Within PBEsol + Boltzmann transport, B2 PdAl (space group Pm3̄m, #221) (remark: the same calculation in r2SCAN missed its lab check) is found to have a phonon-limited electrical resistivity at 295 K of 7.68 uOhm cm, a phonon-limited electrical resistivity at 373 K of 9.87 uOhm cm and a phonon-limited electrical resistivity at 673 K of 18.1 uOhm cm. individual Sc atom on a free-standing 1H-MoSe₂ membrane with a hole of one Mo atom and the six Se atoms bonded to it was studied in rev-vdW-DF2 on r2SCAN+rVV10 geometries (remark: the same calculation in r2SCAN+rVV10 missed its lab check; may not be converged; includes a lasting relaxation of the sheet; the empty opening is metastable), where its transition-state energy for penetration relative to the free atom equals -6.70 eV and its energy difference between the penetration transition state and an adatom on the pristine sheet, positive if the transition state is higher equals -4.82 eV. An O atom (bonded to 3 In; to 4 In without the defect; 2.81 Å from the defect) at an O vacancy holding two H (charge +2; as one H on metal and a hydroxyl; the missing O was bonded to 4 In; nearest metals In at 2.0 Å, In at 2.3 Å, In at 2.4 Å, In at 3.0 Å and In at 3.7 Å) in In₂O₃ with an amorphous structure was studied in LAK on r2SCAN geometries (remark: such values missed their lab check; a learned potential made the glass), where its ¹⁷O NMR quadrupolar coupling parameter C_Q equals -3.12 MHz. The reaction RuCp2 → C10H9Ru* + H* (by C-H scission, on the surface's metal atoms; RuCp2 = bis(cyclopentadienyl)ruthenium) at a full inhibitor layer of bis(dimethylamino)dimethylsilane (bound by SiMe2(NMe2)2 → SiC4H12N* + C2H6N*; 1.1 per nm²), less one molecule per cell, on TiN (100), bare (A = 1.78 nm² per cell) was studied in r2SCAN+rVV10 (remark: not checked against measurements; an unconfirmed saddle), where its apparent activation energy relative to the separated reactants equals 0.14 eV, its activation barrier from the adsorbed state equals 0.99 eV and its change in transition-state energy on inhibition, inhibited minus uninhibited, most favourable site on each surface equals -0.60 eV. Cl abstraction from SiCl₃OCH(CH₂N(CH₃)₂)(CH₃)* by the Si-terminated NiSi₂(111) surface to give SiCl₂OCH(CH₂N(CH₃)₂)(CH₃)* and Cl* was studied in rev-vdW-DF2 (remark: not checked against measurements), where its ΔE of reaction with adsorbates at infinite separation equals -0.89 eV. wurtzite AlN co-doped with Ca (16.7% of cation sites) and Si (16.7% of cation sites) ((0001) film, -3% epitaxial strain, one Al₃₂Ca₈Si₈N₄₈ SQS supercell, single-domain state) was studied in DFT (r2SCAN) (remark: not checked against measurements), where its e31 equals -0.88 C/m², its e15 equals -0.57 C/m² and its thin-film piezoelectric stress constant e31,f (clamped) equals -0.92 C/m². the reaction Co(iPr-amd)2* → Co(iPr-amd)* + iPr-amd* on Co(0001) (iPr-amd: N,N'-diisopropylacetamidinate) was studied in harmonic transition-state theory on RPBE//rev-vdW-DF2 (remark: may be bound too weakly, as this method favours another spin; DFT didn't follow the whole path; the reactant is unbound in this method, so this means little), where its log10 of the forward rate coefficient in s⁻¹ at 200 °C equals 1.7, its log10 of the forward rate coefficient in s⁻¹ at 300 °C equals 3.6 and its log10 of the forward rate coefficient in s⁻¹ at 400 °C equals 4.9. Within PBEsol (partly with r2SCAN force constants) + T-matrix and Boltzmann transport, Al at a substitutional site (AlGe) in Ge (defects of charge -1 at 1 × 10²⁰ cm⁻³, no scattering by free electrons or holes) (remark: the same calculation in r2SCAN missed its lab check on dopants that give free carriers; the host's gap nearly or wholly closes in this functional) is found to have a phonon thermal conductivity kph at 300 K for a Casimir length of 20 nm of 6.69 W/m·K, a phonon thermal conductivity kph at 300 K for a Casimir length of 100 nm of 13.6 W/m·K and a phonon thermal conductivity kph at 300 K for a Casimir length of 1000 nm of 24.6 W/m·K. Within transition-state theory on rev-vdW-DF2//r2SCAN+rVV10, tetrakis(dimethylamido)hafnium adsorbed on a full inhibitor layer of bis(dimethylamino)dimethylsilane (bound by SiMe2(NMe2)2 + H* → SiC4H12N* + C2H7N; 2.3 per nm²) on monoclinic ZrO₂(1̄11), hydroxylated (4.5 bridging OH per nm²) (at a gas pressure of 10 Pa, in a 1.33 nm² simulation cell) (remark: not checked against measurements; the reference layer relaxed to a lower form; with estimated vibrations) is found to have a log10 θ_mol,eq (fractional, non-reactive) at 250 °C of -11.5. Within CCSD(T)//PBE0-D3(BJ), the gas-phase reaction InMe2(tBu) → InHMe2 + Me2C=CH2 (remark: not checked against measurements) is found to have an enthalpy of activation at 298 K (one step) of 154.5 kJ mol⁻¹. An In atom (bonded to 4 O and 1 H; to 5 O without the defect; 2.41 Å from the defect) at an O vacancy holding one H (charge +1; as H on metal; the missing O was bonded to 1 In, 1 Ga and 1 Zn; nearest metals Ga at 1.8 Å, Zn at 2.1 Å, In at 2.4 Å, Zn at 3.0 Å and Ga at 3.5 Å) in InGaZnO₄ with an amorphous structure was studied in HSE06 on r2SCAN geometries (remark: such values missed their lab check, which had only other elements; a learned potential made the glass; includes a lasting rearrangement of the glass), where its ¹¹⁵In nuclear quadrupole coupling constant (C_Q) equals -364 MHz. Within scalar-relativistic CCSD(T), an isolated Al⁰–Pt⁰ atom pair (lowest-lying state found, unrestricted orbitals) (remark: unlike r2SCAN's) is found to have an excess of α over β electrons at an interatomic distance of 1 Å of 1.